When SnNi2Sb (space group P-6m2) is calculated with PBEsol, the lowest optical-branch frequency at the BZ center (negative for an imaginary mode) is 140.5 1/cm, the reflectance (589 nm) is 54.09 %, the n at 589 nm is 2.626, the k (589 nm) is 3.119, the n at 193 nm is 1.189 and the k (193 nm) is 2.160. We ran HSE06 on Ti3Te4 (space group C2/m) (at p = 3 GPa) and found that its density of states within about 0.2 eV of the Fermi energy is 0.308 states/eV per atom.